| crystal | system | method | remark | result |
|---|---|---|---|---|
| ruthenium impurity at the CSL Σ9 (221)[1-10] symmetric tilt boundary in fcc rhodium | substituting for Rh 1.7 Å from the boundary plane, one solute atom per 0.87 nm² | r²SCAN | this method missed its lab check | energy change on moving the solute from a substitutional site in bulk Rh to the segregation site 0.10 eV |
| Co at the coincidence-site-lattice interface Rh(111)/bcc Ta(110) | one solute atom per 0.75 nm², matched at 6:5 surface cells, rotated by 19.5°, Ta strained by -0.4% and -2.4% | GGA-PBEsol | not checked against measurements; an idealized interface, with no sites tried inside the Ta | segregation energy at the most stable site, relative to a substitutional site in bulk Rh (negative = favorable segregation) -0.05 eV |
| Nb at the Rh(111)/TaN(0001) coincidence interface with Ta-terminated WC-type TaN | substituting on the most open Rh site, one solute atom per 1.00 nm², matched at 16:13 surface cells, rotated by 13.9°, TaN strained by 1.5% and 1.5% | r²SCAN | not checked against measurements; an idealized interface, with no sites tried inside the TaN | energy change on moving the solute from a substitutional site in bulk Rh to the segregation site 1.33 eV |
| ruthenium segregated at the Rh(111)∥N-terminated wz-AlN(000-1) coincidence interface | substituting on the most compressed Rh site, one solute atom per 0.75 nm², matched at 4:3 surface cells, rotated by 30°, AlN strained by -0.1% and -0.1% | r²SCAN | not checked against measurements; an idealized interface, with no sites tried inside the AlN | energy change on moving the solute from a substitutional site in bulk Rh to the segregation site 0.17 eV |
| Hf at the Rh/TiN coincidence phase boundary with (111) planes facing each other and Ti-terminated TiN | substituting on the most open Rh site, one solute atom per 1.00 nm², matched at 16:13 surface cells, rotated by 13.9°, TiN strained by -0.4% and -0.4% | r²SCAN | not checked against measurements; an idealized interface, with no sites tried inside the TiN | energy change on moving the solute from a substitutional site in bulk Rh to the segregation site 1.73 eV |